Simulation summary

Q: What does r²SCAN+rVV10 give for Sr4TeS3 (R-3m)?
A: The formation energy from the elements is -2.3 eV/atom.

Q: What does DFT-PBE give for La2Fe13Si4 (R3m)?
A: The ρ is 7.20 g/cm^3, the energy above the convex hull of competing phases is 72 meV atom⁻¹, the cohesive energy Ec is 5.01 eV/atom and the total DOS at the Fermi energy is 0.77 per eV per atom.